PBE0 predicts that a neutral F vacancy (Vac_{F}) (site 1 of 2) in KBaVF6 (P3m1) (27-atom cell) (remark: doubtful) has a theoretical widest gap near the Fermi level of 3.183 eV. r2SCAN+rVV10 predicts that a neutral Mg vacancy (VMg) (site 2 of 2) in Mg3MnO4 (Cmmm) (32-atom cell) has a theoretical widest gap near the Fermi level of 1.187 eV and a theoretical gap between filled and empty levels of 0.573 eV.